Cu(111) (clean surface), C atom (bonded to 3 H and C; one of 3 alike) of intact adsorbed tBuNH2, at a coverage of 1.14/nm² by r2SCAN ΔSCF on r2SCAN+rVV10 geometries (remark: not checked against measurements; the hole is probably overscreened in this small cell) -> core-level C 1s binding-energy shift (relative to C bonded to 3 H and C in gaseous tBuNH2, after adding the adsorbate-free surface's work function) -0.60 eV, final-state (screening) part of the C 1s shift (relative to C bonded to 3 H and C in gaseous tBuNH2, after adding the adsorbate-free surface's work function) -2.05 eV
amorphous InGaZnO_x (In/Ga/Zn molar ratio 1/1/2), In atom (bonded to 5 O; 2.73 Å from the defect) at an O vacancy (charge +2; the missing O was bonded to 1 In and 2 Zn; nearest metals Zn at 2.0 Å, Zn at 2.4 Å, In at 2.7 Å, Ga at 3.1 Å and Ga at 3.5 Å) by r²SCAN (remark: such values missed their lab check, which had only other elements; a learned potential made the glass) -> quadrupole coupling C_Q of ¹¹⁵In -406 MHz, field-gradient asymmetry η 0.52
single Mn atom adsorbed on Mo(110) precovered with a (2×1) half monolayer of O in threefold hollows, surface reactions not excluded by r2SCAN+rVV10 (remark: this method missed its lab check; it reacts with the surface, and a lower structure may well be missing) -> binding energy against the free atom (positive if bound) 2.74 eV
alpha-Al2O3 (space group R-3c), F on O's site next to interstitial H, net spin 0 μB at charge +2 and 1 μB at charge +1, in a metastable form at charge +2 by HISS (remark: one charge is never the lowest (negative U); the pair isn't bound at some charges; one vibration describes it poorly; from an extrapolated curve; such barriers missed their lab check, and real ones can be far lower) -> classical capture barrier from the configuration-coordinate curves (electron capture at charge +2) 0.26 eV, Marcus capture barrier (electron capture at charge +2) 0.16 eV
hexagonal Ru (space group #194), Cu_Ru + O_i defect complex, 96-site supercell, pair separation 2.83 Å, 3 common host neighbors, O coordinated by 4 Ru by RPBE on rescaled r2SCAN geometries (remark: not checked against measurements; the interaction reaches far, so further shells and periodic images may matter; may not be converged with the k-mesh) -> binding energy (positive if they attract) 0.027 eV
c-Si, pair made of a substitutional tellurium impurity and oxygen at an interstitial site, charge +1, spin 1/2, about Cs symmetry, nucleus: Te with 4 Si at 2.58 to 2.68 Å, part of the defect, 2.68 Å from the atom with the most spin by HSE (remark: probably depends on the cell's size; the isotropic part lacks core polarization; in a test radical the isotropic part was over 25% off the all-electron value) -> principal ¹²⁵Te hyperfine value (smallest in size) -3136 MHz, principal ¹²⁵Te hyperfine value (middle in size) -3178 MHz, principal ¹²⁵Te hyperfine value (largest in size) -3215 MHz
amorphous Ga-Zn oxide (Ga:Zn = 5:1), O atom (bonded to 3 Ga at 1.86 to 1.91 Å) (the higher in coupling of 2 such), defect-free, quenched sample 3 by LAK on r2SCAN geometries (remark: such values missed their lab check; a learned potential made the glass) -> quadrupole coupling C_Q of ¹⁷O 5.95 MHz
amorphous InGaZnO_x (In/Ga/Zn molar ratio 3/2/1), In atom (bonded to 4 O and 1 H; to 5 O without the defect; 1.86 Å from the defect) at interstitial H (charge -1; as H on metal; nearest metals Zn at 1.7 Å, In at 1.8 Å, In at 2.6 Å, In at 3.3 Å and Ga at 3.7 Å) by r²SCAN (remark: such values missed their lab check, which had only other elements; a learned potential made the glass; usually not the lowest form at this charge) -> quadrupole coupling C_Q of ¹¹⁵In -149 MHz, field-gradient asymmetry η 0.11
YAG (Al5O12Y3), strontium-for-aluminum substitution, site 16a, first coordination shell 6 × O, average site–O distance 1.92 Å by r2SCAN with HSE06 band edges (remark: this method missed its lab check) -> highest stable charge 1 e, lowest stable charge -1 e
the gas-phase dissociative electron attachment e⁻ + CoCp(py) → CoCp⁻ + pyridine, py: pyridine by PBE0-D3(BJ)//ωB97X-D3(BJ) (remark: not checked against measurements; a structure keeps a stray imaginary mode) -> thermochemical threshold energy at 0 K 0.69 eV
*SiH4 → *SiH3 + *H on Rh(111) predosed with fluorine to 11.9 atoms nm⁻², A = 1.01 nm² by harmonic transition-state theory on optB88-vdW//rev-vdW-DF2 (remark: the same calculation in rev-vdW-DF2 missed its lab check on clean surfaces' barriers; it may split as it lands) -> log10 of the forward rate constant in s⁻¹ (200 °C) 3.6, log10 of the forward rate constant in s⁻¹ (300 °C) 5.0, log10 of the forward rate constant in s⁻¹ (400 °C) 6.1
rutile TiO2 (space group P42/mnm), Ru on Ti's site, charge 0, spin 1, about D2h symmetry, nucleus: Ti with 6 O at 1.91 to 1.99 Å, 2.93 Å from the atom with the most spin, mean of 2 alike by DD-PBE0 on HSE06 geometries (remark: hardly checked against measurements for such a metal) -> isotropic ⁴⁷Ti hyperfine coupling a 0.28 MHz, axial ⁴⁷Ti hyperfine coupling b (A∥ = a + 2b) -0.17 MHz
hydrogen-free a-SiOC containing 9 at.% carbon (Si42C10O64 cell), reaction Si-C + CH3OH → Si-OCH3 + H-C of one molecule with one Si-C bond, at one 1.97 Å Si–C bond picked for a low product, with the attacked Si bonded to 3 O and 1 C, and the leaving C to 4 Si at 100°, 110° and 111° to the bond by transition-state theory on r2SCAN+rVV10 (remark: not checked against measurements; the glass is a bond-switching model; other bonds change too; the highest of 3 saddles; the H passes by way of another atom; a higher saddle may lie on the way; no tunnelling or back reaction) -> log10 of the prefactor in s⁻¹ (including the zero-point term, 25 °C) 13.4, log10 of the rate constant in s⁻¹ (once the molecule is beside the bond, 400 °C) 0.6, log10 of the rate per bond in s⁻¹ (in equilibrium with the gas at 1 bar, 400 °C) -3.6, log10 of the prefactor in s⁻¹ (including the zero-point term, 400 °C) 12.6, log10 of the rate constant in s⁻¹ (once the molecule is beside the bond, 900 °C) 5.4, log10 of the rate per bond in s⁻¹ (in equilibrium with the gas at 1 bar, 900 °C) -0.3
tetragonal LaSi2 (space group #141), randomly distributed Si vacancies, concentration 9% on the silicon sublattice, 6.2 per 100 sites overall by GGA-PBEsol (remark: from only one cell) -> density of states at the Fermi level 0.46 states/(eV atom)
loss of one F atom from adsorbed PF2 to the surface, forming PF* and F*, on Al-terminated NiAl(100) by harmonic transition-state theory on optB88-vdW//rev-vdW-DF2 (remark: the same calculation in rev-vdW-DF2 missed its lab check on barriers; an adsorbate has partly split; further bonds break past the saddle) -> log10 of the forward rate constant in s⁻¹ (200 °C) 12.7, log10 of the forward rate constant in s⁻¹ (300 °C) 12.8, log10 of the forward rate constant in s⁻¹ (400 °C) 12.8
otherwise clean Si(001)-2×1, with one Ge atom just under the site, reaction SiH3* → SiH2* + H* (decomposition of an adsorbed fragment; the group's H moves to a surface Si atom that is three or more bonds from its site) at the two atoms of one dimer (Si-SiH3 and Si-H), 2.36 nm² cell by r2SCAN+rVV10 (remark: a bare dimer is flat rather than buckled in some state; a structure isn't fully relaxed) -> zero-point correction to the activation barrier -0.11 eV